crystal; space group; system; theory; remark; result
bond scission (CH₃)₂NNH₂* → CH₃N(CH₂)NH₂* + H* on Mo(110) bearing 1.1 coadsorbed toluene per nm²; -; 1.75 nm² cell; harmonic transition-state theory on optB88-vdW//rev-vdW-DF2; "the same calculation in rev-vdW-DF2 missed its lab check on clean surfaces' barriers; may be too fast, as any rise to the separated fragments isn't counted"; "log10 of the forward rate constant in s⁻¹ (200 °C) 8.4; log10 of the forward rate constant in s⁻¹ (300 °C) 9.1; log10 of the forward rate constant in s⁻¹ (400 °C) 9.7"
an extra Be atom in hydrogenated amorphous silicon nitride (SiN:H) with 20% H; -; charge 0, mean over cells; r²SCAN; "the glass is a bond-switching model; the guest binds to a flaw of the glass in some cells"; "Bader charge of Be (at the start of migration) 1.72 e; net spin moment (at the start of migration) 0.0 μB; distance from Be to its nearest atom (at the start of migration) 1.57 Å; strain energy of the glass (at the start of migration) 4.66 eV"
MgO; -; manganese substituting for magnesium, charge +2, spin 3/2, about Oh symmetry, nucleus: O with 6 Mg at 2.09 to 2.12 Å, 3.62 Å from the atom with the most spin, mean of 8 alike; HSE; -; "principal ¹⁷O hyperfine value (smallest in size) -0.07 MHz; principal ¹⁷O hyperfine value (middle in size) -0.07 MHz; principal ¹⁷O hyperfine value (largest in size) -0.81 MHz; core-polarization part of the isotropic ¹⁷O hyperfine coupling 0.05 MHz"
monoclinic HfO₂; P2₁/c; defect pair of carbon substituting for oxygen and calcium substituting for hafnium, charge 0, spin 1, on the O site with 3 Hf at a mean 2.08 Å, about C1 symmetry, nucleus: O with 3 Hf at 2.13 to 2.19 Å and 1 Ca at 2.36 Å, 2.79 Å from the atom with the most spin; HSE; -; "principal ¹⁷O hyperfine value (smallest in size) -4.52 MHz; principal ¹⁷O hyperfine value (middle in size) -5.08 MHz; principal ¹⁷O hyperfine value (largest in size) -10.9 MHz; core-polarization part of the isotropic ¹⁷O hyperfine coupling 1.59 MHz"
reaction of SiH₂F(SiH₃) with H₂O in water to give SiHF(OH)(SiH₃) and H₂; -; undissociated molecules at 1 mol/L in pure water, no explicit solvent; PBE0-D3(BJ)/SMD//B3LYP-D4; checked against only a few measurements; Gibbs energy of reaction at 25 °C -73.8 kJ/mol
bilayer of GaSe-type Ga2SSe (S-Ga-Ga-Se from the bottom) on GaSe in AbbA CbbC stacking; -; sites lettered from the bottom, anions in capitals, strained to a common lattice; r2SCAN+rVV10; not checked against measurements; "valence band maximum relative to the vacuum above (at 0.14 of the way from Γ to K) -5.666 eV; share of the valence band maximum on layer 1 from the bottom 62 %; share of the valence band maximum on layer 2 from the bottom 38 %; conduction band minimum relative to the vacuum above (at Γ) -3.656 eV; share of the conduction band minimum on layer 1 from the bottom 9 %; share of the conduction band minimum on layer 2 from the bottom 91 %"
amorphous ternary oxide containing indium and gallium in a mole ratio of 1 to 5; -; "O atom (of a hydroxyl; neighbours Ga at 1.86 Å (which has 5 O), In at 2.26 Å (6 O); H at 0.982 Å; 0.98 Å from the defect) at interstitial H (charge +1; as a hydroxyl; nearest metals Ga at 2.3 Å, Ga at 2.5 Å, Ga at 2.7 Å, In at 2.9 Å and In at 3.1 Å)"; r²SCAN; "such values missed their lab check; a learned potential made the glass"; "quadrupole coupling C_Q of ¹⁷O -5.19 MHz; field-gradient asymmetry η 0.85"
cubic Y₂O₃; -; aluminum substituting for yttrium, charge +2, spin 1, on the Y site with 6 O at a mean 2.28 Å, about C2 symmetry, nucleus: Y with 6 O at 2.22 to 2.43 Å, 2.24 Å from the atom with the most spin, mean of 2 alike; r2SCAN on HSE06 geometries; the isotropic part lacks core polarization; "isotropic ⁸⁹Y hyperfine coupling a 4.38 MHz; axial ⁸⁹Y hyperfine coupling b (A∥ = a + 2b) 0.09 MHz"
rhombohedral LaAlO₃; R3̄c; defect pair of magnesium substituting for aluminum and a vacancy on the oxygen sublattice, charge +1, atom: Mg with 5 O at 1.90 to 1.97 Å, part of the defect; r²SCAN; -; Bader charge of Mg (ground state) 1.64 e
α-cristobalite SiO₂(101) with a single-silanol density of 4.9 nm⁻²; -; "band of the Si-O stretch of OH bonded to Si (mixed with the motion of the slab's own bonds; 3 modes per cell) at the reacting site after the step O-H* + SiMe3(NMe2) → O-SiMe3* + HNMe2, 1.6 nm² cell"; r2SCAN+rVV10; the product may have lower forms; "mean length of the stretching bonds 1.624 Å; Cartesian force constant between the bond's two atoms (along the bond) 27.5 eV/Å²; share of the named motion in the band 63 %"
HfSiO4; I41/amd; Al on Si's site next to P on Si's site, charge +1, spin 1/2, about Cs symmetry, nucleus: Al with 4 O at 1.70 to 1.81 Å, part of the defect, 1.81 Å from the atom with the most spin; DD-PBE0 on HSE06 geometries; the isotropic part lacks core polarization; "isotropic ²⁷Al hyperfine coupling a -21.8 MHz; axial ²⁷Al hyperfine coupling b (A∥ = a + 2b) 1.46 MHz"
Se-substituted N dangling bond (two Si and one Ga back-bond) near the interface of Si₃N₄ grown on the polar faces of Al₀.₂₅Ga₀.₇₅N; -; 1.3 Å into the amorphous Si3N4 from interface 1, the metal face, (0001), of Al0.25Ga0.75N against Si3N4; HISS; "one site in one model; not checked against measurements"; passivation reaction energy (negative if exothermic) exchanging atoms with trigonal Se and N2 molecules (Fermi level at mid-gap of Al0.25Ga0.75N) 0.16 eV